## diffusion of the Ta vacancy along the (11-22) twin boundary in WC-type TaN
r2SCAN results
remark: not checked against measurements; the defect probably lies lower away from the boundary
migration activation energy E_a,m parallel to [1-100]: 1.92 eV
migration activation energy E_a,m parallel to [11-2-3]: 1.73 eV
lowest-direction migration energy relative to bulk: -0.33 eV
migration barrier in the easiest direction minus the bulk's, plus the segregation energy: -1.70 eV

## diffusion of the interstitial C along the coincidence interface of Al-terminated θ-CuAl2(001) with two sheets of graphene, matched at 3:20 surface cells, rotated by 15°, graphene strained by 3.5% and -0.4%
RPBE+D4 results
remark: the same calculation in r2SCAN missed its lab check; an idealized interface; its electronic state is unsure; its dispersion energy is unsure
migration activation energy E_a,m parallel to [010]: 1.09 eV
migration activation energy E_a,m parallel to [-100]: 1.09 eV
lowest-direction migration energy relative to bulk: 0.23 eV
migration barrier in the easiest direction minus the bulk's, plus the segregation energy: 0.26 eV